When the transition state of the gas-phase oxygen transfer CoCl2 + N2O → CoOCl2 + N2 (quartet state) is calculated with ωB97X-D3(BJ), the N···O separation in the bond undergoing cleavage is 1.63 Å, the Mayer bond order for the N-O bond being cleaved is 0.49, the forming Co–O bond length is 1.77 Å and the Co–O Mayer bond order (forming bond) is 0.96.